First-principles data

r2SCAN gives the (11-22) surface of W2Co3Si [P63/mmc] a work function of 4.48 eV.

r2SCAN predicts that the (101) face of tetragonal Nb10ZnAl4 [I4/m, no. 87] has a work function of 3.89 eV.

PBEsol gives the (110) face of orthorhombic Pd2RhTe2Se [Pnma, no. 62] a work function of 4.69 eV.

r2SCAN gives the (210) surface of B2 IrAl [Pm-3m] a work function of 4.59 eV.

r2SCAN+rVV10 gives the (110) face of tetragonal BaSrSb [I4/mmm, no. 139] a work function of 2.13 eV.

r2SCAN gives the (010) surface of NaWO3 [Cmcm] a work function of 2.61 eV.

r2SCAN predicts that the (001) face of orthorhombic Y3Cu2Al9 [Immm, no. 71] has a work function of 3.68 eV.

r2SCAN predicts that the (11-20) face of rhombohedral Ba2Pd6Si [R-3m, no. 166] has a work function of 3.14 eV.